First-principles data

crystal	space group	case	theory	net moment [μB per atom]
LiCuRuBr6	R3	-	PBEsol+SOC	0.22
Fe3MnNi	R3m, #160	(11-20) surface, 4.8 Å film	DFT (r2SCAN)	2.63
Co2Pt3Ni4	C2/m	-	r2SCAN+rVV10	0.93
MnPdTe2	R3m, #160	-	r2SCAN+rVV10	0.94
Co3GeY2	P63/mmc, #194	(10-10) surface, 9.0 Å film	hybrid DFT (HSE06)	0.65
CoNi2Pd	P4/mmm, #123	(110) surface, 9.1 Å film	DFT-PBEsol	0.88
CsTe5TiU	Pmma, #51	-	DFT-PBEsol	0.22
Co2PtW	I-4m2, #119	-	DFT (r2SCAN)	0.64